1. hydroxylated α-cristobalite SiO<sub>2</sub>(101) (single silanols, 4.9 OH/nm²), reaction O-H* + Al(acac)3 → O-Al(acac)2* + Hacac (first ligand exchange), in-plane supercell area of 1.63 nm²: rev-vdW-DF2//r2SCAN+rVV10 (remark: not checked against measurements) adsorption energy before reaction (negative if bound) -1.35 eV, reaction energy (from the separated reactants to the separated products) -0.63 eV, reaction energy (from the separated reactants to the adsorbed products, before desorption) -1.27 eV, desorption energy of the gaseous product 0.64 eV
2. β-Ga<sub>2</sub>O<sub>3</sub> (space group C2/m), strontium substitutional on gallium (Sr<sub>Ga</sub>), charge +1, spin 1, on the Ga site with 6 O at a mean 2.00 Å, about Cs symmetry, nucleus: Ga with 4 O at 1.81 to 1.89 Å, 1.89 Å from the atom with the most spin, mean of 2 alike: r2SCAN on HSE06 geometries (remark: a lower, rearranged state exists) quadrupole coupling eQVzz/h of ⁶⁹Ga 21.3 MHz, net spin on the atom (in its Voronoi cell) -0.004 electrons